We ran transition-state theory on HSE06-D3(BJ)//r2SCAN+rVV10 on the reaction C5H13O3Si* + H2O → C5H14O3Si + OH* at a full inhibitor layer of trimethoxy(propyl)silane (bound by Si(nPr)(OMe)3 + H* → SiC5H13O2* + CH4O; 1.6 per nm²) on a-Ta<sub>2</sub>O<sub>5</sub> (4.7 OH/nm²) (supercell area 1.27 nm², p<sub>gas</sub> = 10 Pa) (remark: r2SCAN+rVV10 missed its lab check on layers' densities and losses; one patch of a glass that a learned potential made; the loss may only thin the layer; the slab has a lower form) and found that its log10 of the net rate per site in s⁻¹, ignoring competing reactions (150 °C) is -10.4, its log10 of the net rate per site in s⁻¹, ignoring competing reactions (250 °C) is -6.6, its log10 of the net rate per site in s⁻¹, ignoring competing reactions (350 °C) is -4.8 and its log10 of the net rate per site in s⁻¹, ignoring competing reactions (450 °C) is -3.9. We ran r2SCAN+rVV10//rev-vdW-DF2 on the reaction Cu(P(CH3)3)(acac)* + H* → Cu(P(CH3)3)* + Hacac* on Cu(111) (Hacac: acetylacetone (enol), acac: acetylacetonate) (remark: the same calculation in rev-vdW-DF2 missed its lab check; the path may rise further; only an estimate, as no saddle converged) and found that its activation barrier from the separately adsorbed reactants is 1.08 eV. We ran DFT-HSE06 on Rh<sub>3</sub>LuB<sub>2</sub> (No. 191) (r²SCAN geometry) and found that its mean Fermi velocity is 6.91 ×10⁵ m/s. When MeSO3H adsorbed on hydroxylated monoclinic HfO2(-111), with 2.3 terminal OH and 2.3 bridging OH per nm² (coverage 0.76 per nm², reacted: split into CH3SO3 (on Hf) and H (on O), 1 O-H bond opened) is calculated with r2SCAN+rVV10 (remark: not checked against measurements; other products may be lower), the reactive adsorption energy from the gas (negative if exothermic) is -2.64 eV. When the reaction O-H* + Ge2H6 → O-GeH2(GeH3)* + H2 on methylated amorphous SiO2 (a model of SiOCH), with 2.8 Si-CH3 and 1.4 OH per nm² (1.45 nm² cell) is calculated with r2SCAN+rVV10 (remark: not checked against measurements; one patch of a glass that a learned potential made; the slab may have a lower form), the reaction energy (from the separated reactants to the adsorbed products) is -0.43 eV, the reaction energy (from the separated reactants to the separated products) is -0.38 eV and the desorption energy of the gaseous product is 0.05 eV. We ran B2GP-PLYP-D3(BJ)//ωB97X-D3(BJ) on the gas-phase dissociative electron attachment e⁻ + HfF4(OMe2) → HfF3(OMe2)⁻ + F (remark: not checked against measurements) and found that its thermochemical threshold energy at 0 K is 6.43 eV. We ran r2SCAN with HSE06 band edges on a silicon-for-oxygen substitution (Si<sub>O</sub>) in tetragonal lead titanate (Wyckoff 1b site with 1 Ti neighbours, mean distance 1.76 Å, under the most favourable growth conditions, Δμ_Si = -3.77 eV and Δμ_O = -2.69 eV relative to the elemental phases) (remark: not checked against measurements) and found that its formation energy with Fermi level at valence band top (charge +4) is -0.28 eV, its formation energy with Fermi level at valence band top (charge +3) is 1.82 eV, its formation energy with Fermi level at valence band top (charge 0) is 9.05 eV, its formation energy with Fermi level at valence band top (charge -1) is 11.21 eV and its formation energy with Fermi level at valence band top (charge -2) is 13.33 eV. When As on Te's site in free-standing monolayer 2H-MoTe2 is calculated with r2SCAN+rVV10, the most stable charge with Fermi level in mid gap is -1 e.